Crystal	System	Functional	Remark	Work function Φ [eV]
Ga2Ge4Ir4Sr	film with its surfaces parallel to the (001) planes, thickness: approx. 9 Å, indexing: ordered cell, substitution: Pb for outermost Ge	hybrid DFT (HSE06)	doubtful: this k-mesh is coarse for a metal	4.36
Al2Cu2Ni	film with its surfaces parallel to the (0001) planes, thickness: approx. 10 Å, indexing: ordered cell, substitution: In for outermost Al	hybrid DFT (HSE06)	-	3.60